Simulation summary

Formula & Symmetry & Case & Method & Result \\
\hline
AlB2-type YB2 & - & - & MS-B86bl & electronic DOS in a window of about ±0.4 eV centered on the Fermi energy 0.311 states/eV per atom \\
Ca3GaO & Pm-3m & - & PBEsol & electronic DOS in a window of about ±0.4 eV centered on the Fermi energy 0.574 states/eV per atom \\
monoclinic Hf2GaO & No. 8 & - & r2SCAN & electronic DOS in a window of about ±0.4 eV centered on the Fermi energy 0.605 states/eV per atom \\
monoclinic TiNi3Pt & No. 8 & - & PBEsol & electronic DOS in a window of about ±0.4 eV centered on the Fermi energy 1.238 states/eV per atom; Voigt–Reuss–Hill shear modulus 78.84 GPa; Young's modulus (Voigt–Reuss–Hill average) 211.8 GPa; highest phonon frequency at q = 0 for the cell used in the calculation 245.1 cm⁻¹; ΔH_mix relative to TiNi4 (I4/m) and TiPt4 (I4/m) -45.00 meV per atom; polycrystalline Poisson's ratio ν (Hill average) 0.343 \\
orthorhombic TaAg2 & No. 63 & - & r2SCAN & electronic DOS in a window of about ±0.4 eV centered on the Fermi energy 0.553 states/eV per atom; Voigt–Reuss–Hill shear modulus 40.25 GPa; Young's modulus (Voigt–Reuss–Hill average) 110.9 GPa; highest phonon frequency at q = 0 for the cell used in the calculation 181.1 cm⁻¹; polycrystalline Poisson's ratio ν (Hill average) 0.377; polycrystalline longitudinal elastic wave velocity vl 4.002 km/s \\
cubic Laves phase NdIr2 & - & - & r2SCAN & electronic DOS in a window of about ±0.4 eV centered on the Fermi energy 1.599 states/eV per atom; degree of spin polarisation around EF 68.37 %; maximum spin magnetic moment on a single atom 3.328 μ_B \\
ZrSnPt3Se10 & P3m1 & at 1.5 GPa & r2SCAN+rVV10 & electronic DOS in a window of about ±0.4 eV centered on the Fermi energy 0.158 states/eV per atom \\
orthorhombic Ti2BC & No. 38 & - & LDA & electronic DOS in a window of about ±0.4 eV centered on the Fermi energy 0.389 states/eV per atom \\